Computed values

Within LDA + Kubo-Greenwood on PBEsol geometries, a random distribution of S on the Mo sublattice of molybdenum (Im-3m) (defect-to-lattice-site ratio 12.0:100, frozen ions, orientationally averaged) is found to have a ρ0 of 81.9 μΩ cm and a specific residual resistivity of the defects ρ0/c of 6.8 μΩ cm per % of sites.
Within LDA + Kubo-Greenwood on PBEsol geometries, a random distribution of S on the Cu sublattice of copper (Fm-3m) (defect-to-lattice-site ratio 12.0:100, frozen ions, orientationally averaged) is found to have a ρ0 of 115 μΩ cm and a specific residual resistivity of the defects ρ0/c of 9.6 μΩ cm per % of sites.
Within r²SCAN + Kubo-Greenwood on PBEsol geometries, a random distribution of Cl on the Si sublattice of nickel monosilicide (Pnma) (12.0 defects per 100 lattice sites, i.e. 24% of the Si sublattice, static lattice, directionally averaged) (remark: a cell changed shape, which a film might not allow) is found to have a ρ0 of 208 μΩ cm and a specific residual resistivity of the defects ρ0/c of 17 μΩ cm per % of sites.
A random distribution of Ar on the Ir sublattice of iridium (Fm-3m) (defect-to-lattice-site ratio 5.8:100, frozen ions, orientationally averaged) was studied in PBEsol + Kubo-Greenwood, where its ρ0 equals 29.3 μΩ cm and its specific residual resistivity of the defects ρ0/c equals 5.1 μΩ cm per % of sites.
Within LDA + Kubo-Greenwood on PBEsol geometries, a random distribution of V on the Al sublattice of nickel monoaluminide (Pm-3m) (Mott two-current model, 2.8 in every 100 lattice sites, equivalent to 6% of Al sites, spins initialized ferromagnetically, lattice vibrations neglected, direction-averaged) (remark: spin mixing could raise it) is found to have a ρ0 of 39.3 μΩ cm and a specific residual resistivity of the defects ρ0/c of 14 μΩ cm per % of sites.
amorphous Ru45Ta30N25 (melt-quenched, atoms at rest) was studied in PBEsol + Kubo-Greenwood (remark: the same calculation in r2SCAN missed its lab check on glasses; a learned potential made the glass), where its zero-temperature resistivity equals 177 μΩ cm.
A random distribution of Hf on the Rh sublattice of rhodium (Fm-3m) (defect-to-lattice-site ratio 12.0:100, frozen ions, orientationally averaged) was studied in r²SCAN + Kubo-Greenwood on PBEsol geometries, where its ρ0 equals 39.3 μΩ cm and its specific residual resistivity of the defects ρ0/c equals 3.3 μΩ cm per % of sites.
Randomly placed Cl atoms on Al sites in Ru2Al3 (I4/mmm) (6.0 per 100 lattice sites, or 10% of the Al sites, atoms at rest, averaged over directions) was studied in PBEsol + Kubo-Greenwood, where its ρ0 equals 248 μΩ cm and its specific residual resistivity of the defects ρ0/c equals 41 μΩ cm per % of sites.